r²SCAN predicts that an In atom (bonded to 5 O; 3.81 Å from the defect) at an O vacancy holding one H (charge -1; as H on metal; the missing O was bonded to 2 In and 1 Ga; nearest metals Ga at 1.6 Å, In at 2.3 Å, Ga at 3.3 Å, In at 3.6 Å and In at 3.7 Å) in a-InGaZnO4 (low density, 4.75 g/cc) (remark: such values missed their lab check, which had only other elements; a learned potential made the glass; metals trap two of the electrons, and in HSE06 such forms are almost never as stable as charge +1) has a ¹¹⁵In quadrupole coupling C_Q (eQV_zz/h) of 233 MHz and an electric field gradient asymmetry parameter of 0.33.